revPBE gives VNiF [R3m] a DOS near E_F (about ±0.2 eV) of 0.972 states/eV per atom and an average electron speed at the Fermi level of 2.591 10⁵ m/s.
LDA gives ordered SrHf0.25Zr0.25Ti0.5O3 [No. 139] an electron band mass of 0.62 m_e.
PBEsol predicts that the (11-20) surface of NbAlN2 [P-3m1] (4.3 Å film) has a DOS near E_F (about ±0.2 eV) of 0.415 states/eV per atom.
LAK gives S substituting for N in Al2NP [P3m1] (1 in 9) (remark: doubtful: it includes the strain energy of another functional's geometry) a substitution energy E_sub of 0.43 eV.